{"compound": "niobium", "space_group": "Im-3m, cubic", "system": "migration of the Zn_{Nb}–V_{Nb} pair, path: the lowest for long-range travel", "method": "PBEsol", "remark": "this method makes the host too soft in shear; an unconfirmed saddle; this method missed its lab check", "slope of the migration barrier with tensile biaxial strain in the (110) plane (minimum over orientations) [meV/%]": -52, "slope of the migration barrier with tensile biaxial strain in the (110) plane (maximum over orientations) [meV/%]": 30, "slope of the migration barrier with tensile strain under uniaxial stress along [100] [meV/%]": -7}